Formula & Space group & System & Method & Result \\
\hline
RuTiV$_{2}$O$_{8}$ (ruthenium titanium vanadium oxide) & Imm2, orthorhombic & - & r2SCAN+D3(BJ)-ATM & near-Fermi-level density of states (DOS, window half-width ≈ 0.4 eV) 0.292 states/eV per atom \\
HfNiGe$_{2}$ (hafnium nickel germanide) & Pmn2$_{1}$, orthorhombic & -2.4% [001] uniaxial strain & GGA-PBEsol & V/N 15 Å^3/atom \\